DFT results

Ca2SnGeN4 [Pmn21] | HSE | calculated least direct gap 2.15 eV